Computed values

Compound & Case & Functional & Remark & Result \\
\hline
α-cristobalite SiO2(101) with 4.9 single silanols per nm² & C atom (in a molecule with no bond to the surface; bonded to 3 H and N) of intact adsorbed MeNHNH2, coverage 0.61 per nm² & PBEsol ΔSCF on r2SCAN+rVV10 geometries & its lab check passed, but had no case like this & C 1s BE (vs. E$_{vac}$ of the adsorbate-free surface, one-point calibration to experiment) 291.86 eV \\
hydroxylated anatase TiO2(001), with 4.7 terminal OH per nm² & C atom (bonded to H and 2 N) of intact adsorbed imidazole, coverage 0.78 per nm² & PBEsol ΔSCF on r2SCAN+rVV10 geometries & the real surface's full reconstruction is left out & C 1s BE (vs. E$_{vac}$ of the adsorbate-free surface, one-point calibration to experiment) 292.14 eV \\
clean Ir(111) surface & C atom (bonded to 3 H and N; C-N 1.44 Å) of intact adsorbed Al(NMe2)3, coverage 0.98 per nm² & RPBE ΔSCF on r2SCAN+rVV10 geometries & its lab check passed, but had no case like this & C 1s BE (vs. E$_F$, one-point calibration to experiment) 284.72 eV \\
OH-terminated m-HfO$_2$($\bar{1}$11) (terminal OH: 2.3 nm⁻², bridging OH: 2.3 nm⁻²) & C atom (bonded to 3 H and N; one of 2 alike) of intact adsorbed SiH3(NMe2), coverage 0.76 per nm² & HSE06 ΔSCF on r2SCAN+rVV10 geometries & its lab check passed, but had no case like this & C 1s BE (vs. E$_{vac}$ of the adsorbate-free surface, one-point calibration to experiment) 289.92 eV \\